| compound | case | theory | remark | result |
|---|---|---|---|---|
| subsurface interstitial S under the Si-terminated tetragonal WSi2(112) surface | 1.2 S atoms/nm², most stable site up to 2.15 Å deep | r2SCAN+rVV10 on rescaled rev-vdW-DF2 geometries | the same calculation in rev-vdW-DF2 missed its lab check on pure metals; metastable, as a structure with a displaced host atom lies over 1 eV lower | absorption energy (S taken from gaseous H2S minus H2, negative if exothermic) 4.40 eV; energy relative to S on the surface 5.74 eV |
| S occupying an interstitial site under the Al-terminated (110) surface of gamma-TiAl | indices of the four-atom cell, 1.5 S atoms/nm², most stable site up to 2.15 Å deep | RPBE on rescaled rev-vdW-DF2 geometries | the same calculation in rev-vdW-DF2 missed its lab check on pure metals; metastable, as a structure with a displaced host atom lies lower | absorption energy (S taken from gaseous H2S minus H2, negative if exothermic) 0.52 eV; energy relative to S on the surface 2.32 eV |
| subsurface interstitial F under the Co/Si-terminated CoSi(100) surface | 1.3 F atoms/nm², most stable site up to 2.15 Å deep | rev-vdW-DF2 | this method missed its lab check on pure metals; the clean slab may be magnetic | absorption energy (F taken from gaseous HF minus ½ H2, negative if exothermic) 3.78 eV |
| atomic hydrogen incorporated interstitially just below the (10-11)-oriented Ru surface | 1.5 H atoms/nm², most stable site 2.15 to 4.3 Å deep | BEEF-vdW on rescaled rev-vdW-DF2 geometries | - | absorption energy (H taken from gaseous ½ H2, negative if exothermic) 0.47 eV |
| subsurface interstitial B under the Rh(100) surface | 1.7 B atoms/nm², most stable site up to 2.15 Å deep | r2SCAN+rVV10 on rescaled rev-vdW-DF2 geometries | the same calculation in rev-vdW-DF2 missed its lab check on pure metals | absorption energy (B taken from gaseous BH3 minus 3/2 H2, negative if exothermic) -1.25 eV; energy relative to B on the surface 1.22 eV |
| subsurface nitrogen occupying an interstitial position in Al-terminated NiAl(100) | 1.5 N atoms/nm², most stable site 2.15 to 4.3 Å deep | rev-vdW-DF2 | this method missed its lab check on pure metals; the clean slab may be magnetic | absorption energy (N taken from gaseous NH3 minus 3/2 H2, negative if exothermic) 2.02 eV |
| atomic boron incorporated interstitially just below the (100)-oriented Ir surface | 1.7 B atoms/nm², most stable site 2.15 to 4.3 Å deep | rev-vdW-DF2 | this method missed its lab check on pure metals; the real surface reconstructs, unlike this one | absorption energy (B taken from gaseous BH3 minus 3/2 H2, negative if exothermic) -0.41 eV; energy relative to B on the surface 2.05 eV |
| atomic fluorine incorporated interstitially just below the (100)-oriented Mo surface | 1.3 F atoms/nm², most stable site 2.15 to 4.3 Å deep | RPBE on rescaled rev-vdW-DF2 geometries | the same calculation in rev-vdW-DF2 missed its lab check on pure metals | absorption energy (F taken from gaseous HF minus ½ H2, negative if exothermic) 4.57 eV; energy relative to F on the surface 6.01 eV |
| subsurface O interstitial in Ni-terminated δ-Ni2Si(100) | axes b < a < c, 1.9 O atoms/nm², most stable site 2.15 to 4.3 Å deep | r2SCAN+rVV10 on rescaled rev-vdW-DF2 geometries | the same calculation in rev-vdW-DF2 missed its lab check on pure metals; the clean slab may be magnetic | absorption energy (O taken from gaseous H2O minus H2, negative if exothermic) 2.50 eV |
| subsurface interstitial N under the Si-terminated C49-TiSi2(021) surface | axes a < c < b, 1.2 N atoms/nm², most stable site up to 2.37 Å deep | rev-vdW-DF2 | this method missed its lab check on pure metals; the real surface would probably be partly covered by its own adatoms | absorption energy (N taken from gaseous NH3 minus 3/2 H2, negative if exothermic) 1.11 eV; energy relative to N on the surface 1.59 eV |
| subsurface sulfur occupying an interstitial position in Si-terminated TaSi2(10-12) | 1.0 S atoms/nm², most stable site up to 2.15 Å deep | BEEF-vdW on rescaled rev-vdW-DF2 geometries | the same calculation in rev-vdW-DF2 missed its lab check on pure metals; a host atom moved far off its site; metastable, as a structure with a displaced host atom lies over 1 eV lower | absorption energy (S taken from gaseous H2S minus H2, negative if exothermic) 3.58 eV; energy relative to S on the surface 5.64 eV |
| atomic hydrogen incorporated interstitially just below the (100)-oriented W surface | 1.2 H atoms/nm², most stable site 2.15 to 4.3 Å deep | r2SCAN+rVV10 on rescaled rev-vdW-DF2 geometries | - | absorption energy (H taken from gaseous ½ H2, negative if exothermic) 0.80 eV |